Simulation summary

| formula | space group | case | method | remark | result |
|---|---|---|---|---|---|
| Ga3 La2 Pt4 Si1 | C222 | - | r²SCAN | - | density of states within about 0.4 eV of the Fermi level 0.489 states/eV per atom |
| Li3MoO3F3 | R3 | - | PBEsol | - | density 3.617 g/cm³; mean distance to the nearest neighbour 1.889 Å; lattice constant a 5.046 Å; lattice constant c 13.85 Å; mean distance from Li to its 6 nearest neighbours 2.081 Å |
| Fe2 Na2 O1 Se2 | I4/mmm | (100) surface, 4.0 Å thick film | HSE12s | doubtful: it includes the strain energy of another functional's geometry | surface energy 0.63 J/m2 |
| Au2 Hg1 S1 Se1 Si1 Te2 | Cm | - | optPBE-vdW | - | formation energy -0.10 eV/atom |
| γ-CsPbI3 | Pnma | (001) surface, 8.8 Å film | r²SCAN | - | surface energy 0.14 J/m2 |
| F12 Na2 Os1 Ru1 | C2 | - | SevenNet-0 (machine-learned potential) | - | volume 15.7 Å³/atom |
| Cs1 In3 | I-4m2 | substitutional Ge impurity at the In site (5-fold site), Ge doping level: 5.56% | HSE06 | - | theoretical gap between filled and empty levels 0.000 eV |
| Dy1 Ge1 Ti1 | - | (001)-oriented film, ≈8 Å thick, Dy → Sc substitution at the outermost Dy sites | PBEsol | - | magnetic moment 0.05 μB/atom |
| C1 N1 Nb2 | Cmc2_1 | (110) surface, 8.2 Å thick film | LDA | - | work function 3.35 eV |
| ordered ScHf0.75Zr0.25N2 | R-3m | substitutional C impurity at the N site (next to 2 Hf, 3 Sc and 1 Zr), 1 of 16 replaced | SOGGA | doubtful: it includes the strain energy of another functional's geometry | substitution energy 2.31 eV |
| Cu2 Pd1 Sc8 | C2/m | (110) surface, 4.5 Å thick film | HSE06 | - | work function 3.06 eV |
| AgAlSiTe2Se2 | C2 | - | r2SCAN+D3(BJ) | doubtful | electron effective mass 0.32 m_e |
| Pt1 Te4 Y5 | Fmmm | - | SG4 | - | density of states within about 0.4 eV of the Fermi level 0.592 states/eV per atom |
| A-type yttrium oxide | P-3m1 | substitutional Ru impurity at the Y site, 1 of 12 replaced | r²SCAN | - | net spin moment of the cell 1.001 μB; largest spin moment on one atom 0.802 μB |
| TaSi2C3 | Cmc21 | (010) surface, 8.5 Å film | TASK | - | density of states within about 0.2 eV of the Fermi level 0.346 states/eV per atom |
| Al1 N3 Si1 Zn1 | P1 | substitutional Pb impurity at the Al site, 1 of 6 replaced | vdW-DF2 | - | theoretical widest gap near the Fermi level 1.663 eV; theoretical gap between filled and empty levels 0.111 eV |